{"formula": "[Ti(C5H7O2)2(H2O)2]²⁺ in aqueous solution", "case": "octahedral, singlet, ligand bound by 4 carbonyl O; ligand, in any protonation state: acetylacetonate", "xc": "ωB97M-V/SMD//B3LYP-D4 with no outer waters", "lowest Wiberg bond order from Ti to the ligand's carbonyl O": 0.58, "highest Wiberg bond order from Ti to the ligand's carbonyl O": 0.83, "lowest Ti–O(H2O) WBI": 0.37, "max Wiberg BO for Ti–aqua bonds": 0.40}